DFT results

Calculations on the (101) surface of tetragonal Ta-W-Zn compound Ta₅W₄Zn (P4/mmm, No. 123) (film 9.5 angstroms in thickness) with HISS yield an electronic density of states near the Fermi level (within about 0.2 eV) of 0.409 states/eV per atom. With GGA-PBEsol, we obtain for As_Ni⁰ in cubic NiZnAs (nickel zinc arsenide) (F4̄3m, No. 216) (vs. pure elements, 24 atoms/cell) a formation energy E_f of 1.80 eV. With LDA, we obtain for Al_Se⁰ (site 1 of 4) in orthorhombic GaAl₄Se₇ (gallium aluminum selenide) (Pmn2₁, No. 31) (vs. pure elements, 24 atoms/cell) (remark: doubtful: it includes the strain energy of another functional's geometry) a formation energy E_f of 1.57 eV. With r2SCAN+rVV10, we obtain for tetragonal Rh-Pd-Ni compound RhPd₄Ni₄ (I4/mmm, No. 139) a total magnetic moment per atom of 0.68 μ_B/atom. With PBEsol+DMFT, we obtain for Ir3Pt2Ni (P-1) a largest paramagnetic-state d-shell local moment at long times of 0.198 Bohr magnetons, a max. instantaneous d moment of 1.048 Bohr magnetons and a ratio of the quasiparticle effective mass to the band mass of 1.156. With HSE, we obtain for monoclinic Ta₉MoNb₂C₆ (tantalum molybdenum niobium carbide) (Cm, No. 8) (short dopant–dopant distance) (remark: doubtful: it includes the strain energy of another functional's geometry) an E_int of the pair (< 0 for attraction) of 0.092 eV. With PBEsol+D3, we obtain for Sb_Cd in trigonal ordered Mg₀.₅Cd₀.₂₅Zn₀.₂₅Se (P3m1, No. 156) (substituted fraction x = 1/4) (remark: doubtful: the moment doesn't fit the electron count, so bands are partly filled on this k-mesh) a total spin moment per cell of 0.695 Bohr magnetons and a largest on-site spin moment of 0.184 Bohr magnetons. Calculations on RuCu3Ni5 (Imm2) with HSE (remark: doubtful: the cell isn't fully relaxed) yield an average volume per atom of 12.1 A^3/atom. Calculations on cubic Pd-Pt-In compound PdPt₃In₄ (Im3̄m, No. 229) with GGA-PBEsol yield an electronic density of states near the Fermi level (within about 0.4 eV) of 0.357 states/eV per atom, a largest normal-mode wavenumber at the simulation cell's Brillouin-zone center of 169.9 cm^-1 and an energy of mixing ΔE_mix (reference states: PdIn and PtIn, both in space group Pm3̄m) of -5.253 meV per atom. Calculations on tetragonal MnGaGe (manganese gallium germanide) (I4/mmm, No. 139) with r²SCAN yield a length of lattice vector a of 4.008 Å, a lattice parameter c of 11.78 Å, a ρ_calc of 6.926 g/cm^3, an average nearest-neighbour interatomic distance of 2.530 Å and a minimum nearest-neighbour distance of 2.488 Å. Calculations on Sn substituting for V in Hf2VIn (P4/mmm) (1 in 8) with r²SCAN yield a length of lattice vector a of 3.402 Å, a lattice parameter c of 6.932 Å, a mean distance between the dopant and its 8 nearest neighbours of 2.943 Å and a relative change in volume per atom of 1.937 %. Calculations on a (112̄0) thin film of Sr-Ag-Cu compound SrAgCu (~11 Å thick, outermost Ag replaced by Cd) with GGA-PBEsol yield an average nearest-neighbour interatomic distance of 2.772 Å, a z_max − z_min of the atomic positions of 9.390 Å and a substituent–host nearest-neighbor distance in the film of 2.568 Å. Measurements on undoped SiO2 (phase not stated) find a band gap of 9.0 eV (indirect). With DSH, we obtain for Si-site vanadium (site 4 of 4) in monoclinic silicon dioxide (SiO₂) (C2, No. 5) (5% V doping) (remark: doubtful) a calculated maximum bandgap in the neighbourhood of the Fermi energy of 8.570 eV. With vdW-DF2, we obtain for Zn_Al (3-fold site) in monoclinic Pd-Al compound PdAl₃ (P2₁/m, No. 11) (substituted fraction x = 1/36) an electronic density of states near the Fermi level (within about 0.4 eV) of 0.265 states/eV per atom. Calculations on the (100) surface of tetragonal KHBr₂ (I4/mcm, No. 140) (film 7.3 angstroms in thickness) with GGA-PBEsol yield a VBM depth below vacuum of 7.11 eV. Calculations on the (100) surface of tetragonal Y-Rh-Au compound Y₂Rh₂Au (P4/mbm, No. 127) (film 10.7 angstroms in thickness) with r²SCAN yield an E_vac − EF of 3.16 eV. Calculations on Eu2Zn3In (Cm) with r²SCAN yield a formation energy of -0.41 eV per atom. Calculations on the (100) surface of tetragonal BaMnFeAs₂ (barium manganese iron arsenide) (I4̄m2, No. 119) (film 7.9 angstroms in thickness) with HSE03 yield an electronic density of states near the Fermi level (within about 0.2 eV) of 0.277 states/eV per atom and a largest on-site spin moment of 4.220 Bohr magnetons. With HSE, we obtain for P_Sb⁰ (site 1 of 3) in orthorhombic In₃Ga₃PSb₅ (Pmm2, No. 25) (periodic cell with 24 atoms) an electronic density of states near the Fermi level (within about 0.4 eV) of 0.030 states/eV per atom. With PET-OMat-S (machine-learned potential), we obtain for rhombohedral Pd₃C (palladium carbide) (R3̄c, No. 167) an average volume per atom of 13.4 A^3/atom. With r2SCAN+SOC, we obtain for monoclinic PtPdNi₂Ge₄ (platinum palladium nickel germanide) (Pm, No. 6) an electronic density of states near the Fermi level (within about 0.4 eV) of 0.295 states/eV per atom. Calculations on V_P⁰ in orthorhombic B₄N₃P (Amm2, No. 38) (vs. pure elements, 64 atoms/cell) with HSE (remark: doubtful: it includes the strain energy of another functional's geometry) yield a formation energy E_f of 1.48 eV. Calculations on Ta_Sr⁰ (site 1 of 2) in trigonal Sr₃TaTi₂O₉ (strontium tantalum titanium oxide) (P3̄m1, No. 164) (periodic cell with 45 atoms) with HSE yield an electronic density of states near the Fermi level (within about 0.4 eV) of 0.161 states/eV per atom. With r2SCAN+D3(BJ)-ATM, we obtain for the (101̄0) surface of rhombohedral MgVN₂ (magnesium vanadium nitride) (R3̄m, No. 166) (film 6.7 angstroms in thickness) an electron affinity (EA) of 4.33 eV. Calculations on the (112̄0) surface of rhombohedral ordered Mg₀.₄Cd₀.₂Zn₀.₄Se (R3m, No. 160) (film 8.2 angstroms in thickness) with HLE16 yield an electron affinity (EA) of 4.30 eV. Calculations on the (010) surface of orthorhombic Ca₂ZrO₄ (calcium zirconium oxide) (Pbam, No. 55) (film 9.8 angstroms in thickness) with WC yield a VBM depth below vacuum of 4.72 eV. Calculations on V_S⁰ (site 2 of 6) in monoclinic ordered W₀.₂₅Mo₀.₇₅S₁.₅Te₀.₅ (Pm, No. 6) (periodic cell with 24 atoms) with DSH yield a calculated maximum bandgap in the neighbourhood of the Fermi energy of 0.591 eV and a calculated ε(lowest unoccupied) − ε(highest occupied) of 0.591 eV. Calculations on the (0001) surface of Au2AgZn4 (R-3m) (13.8 Å film) with r2SCAN+SOC (remark: doubtful) yield an E_vac − EF of 4.22 eV. With r²SCAN, we obtain for the (100) surface of orthorhombic ordered Mg₀.₆Zn₀.₄ (Immm, No. 71) (film 8.8 angstroms in thickness) an E_vac − EF of 4.05 eV. Calculations on the (110) surface of tetragonal NaAlSe₂ (sodium aluminum selenide) (I4̄2d, No. 122) (film 11.7 angstroms in thickness) with rev-vdW-DF2 yield a VBM depth below vacuum of 5.70 eV. Calculations on Pt_Cu in rhombohedral Ag-Cu-Co-Sn compound Ag₃CuCo₂Sn₂ (R3̄m, No. 166) (substituted fraction x = 1/4) with GGA-PBEsol yield an electronic density of states near the Fermi level (within about 0.4 eV) of 0.629 states/eV per atom, a spin polarization near the Fermi level of -29.81 % and a largest on-site spin moment of 0.825 Bohr magnetons. Calculations on a (101) thin film of Pt-Ga compound Pt₃Ga (~9 Å thick) with r²SCAN yield a calculated bandgap of 0.00 eV.